Crystal; Case; Theory; Remark; Result
bare W(110); "reaction MoO2Cl2 → MoOCl2* + O* at a full inhibitor layer of butylphosphonic acid (bound by BuPO3H2 → PC4H10O3* + ½ H2; 5.4 per nm²), 1.48 nm² cell, gas at 10 Pa"; transition-state theory on optB88-vdW//r2SCAN+rVV10; "not checked against measurements; a higher saddle may lie on the way; from a constrained structure, not a true saddle; other bonds change too; the inhibitors move aside, over an unknown barrier; the top may be a constrained point on the way into the layer; with estimated vibrations"; log10(k_−1/s⁻¹) for the reverse step at 400 °C 1.2
a-HfO2 with 6.7 F/nm²; reaction aniline → NHPh* + H* (by N-H scission), 1.19 nm² slab cell, gas phase at 10 Pa; transition-state theory on r2SCAN+rVV10; "this method missed its lab check on sticking probabilities; one patch of a glass that a learned potential made; the slab has a lower form; with estimated vibrations"; log10(k_−1/s⁻¹) for the reverse step at 250 °C 11.9
bare Mo(110) surface; "reaction SiMe2(NMe2)2 → C6H17N2Si* + H* (by C-H scission; SiMe2(NMe2)2 = bis(dimethylamino)dimethylsilane), 1.12 nm² slab cell, gas phase at 10 Pa"; transition-state theory on optB88-vdW//r2SCAN+rVV10; "r2SCAN+rVV10 missed its lab check on sticking probabilities; with estimated vibrations"; "log10(k_−1/s⁻¹) for the reverse step at 250 °C 1.8; log10 of the probability of reaction per gas-surface collision at 250 °C 0.0"
a-Al2O3 with 7.2 F/nm²; reaction HfCl4 → HfCl3* + Cl*, 1.11 nm² slab cell, gas phase at 10 Pa; transition-state theory on rev-vdW-DF2//r2SCAN+rVV10; "this method missed its lab check on sticking probabilities; an unconfirmed saddle; one patch of a glass that a learned potential made; the slab has a lower form; with estimated vibrations"; log10(k_−1/s⁻¹) for the reverse step at 250 °C 7.8
bare Ru(0001) surface; "reaction HfCl4 → HfCl3* + Cl* at a full inhibitor layer of butanoic acid (bound by nPrCOOH → C4H7O2* + ½ H2; 6.3 per nm²), less one molecule per cell,, 1.57 nm² slab cell, gas phase at 10 Pa"; transition-state theory on optB88-vdW//r2SCAN+rVV10; "not checked against measurements; from a constrained structure, not a true saddle; includes a rearrangement of the surface; the inhibitors move aside, over an unknown barrier; the top may be a constrained point on the way into the layer; with estimated vibrations"; log10(k_−1/s⁻¹) for the reverse step at 250 °C -6.5
bare TiN(100); "reaction Ru(dmbd)(CO)3 → Ru(dmbd)(CO)2* + CO* (Ru(dmbd)(CO)3 = tricarbonyl(2,3-dimethylbutadiene)ruthenium) at a full inhibitor layer of pyridine (bound by pyridine → C5H4N* + ½ H2; 4.5 per nm²), less one molecule per cell,, 1.78 nm² cell, gas at 10 Pa"; transition-state theory on optB88-vdW//r2SCAN+rVV10; "not checked against measurements; with estimated vibrations"; log10(k_−1/s⁻¹) for the reverse step at 250 °C 5.4
low-cristobalite SiO2(101) carrying 4.9 surface-bound NH2 species per nm²; reaction N-H* + MoCl5 → N-MoCl4* + HCl, 1.63 nm² slab cell, gas phase at 10 Pa; transition-state theory on optB88-vdW//r2SCAN+rVV10; "r2SCAN+rVV10 missed its lab check on sticking probabilities; the adsorbed by-product has given its proton to another atom; the slab has a lower form; the surface is metastable, as it has a lower form"; log10(k_−1/s⁻¹) for the reverse step at 250 °C 10.4